| formula | space group | theory | lowest optical-branch frequency at the BZ center (negative for an imaginary mode) [cm⁻¹] |
|---|---|---|---|
| RuCo | No. 129 | PET-OMat-S (machine-learned potential) | 145.7 |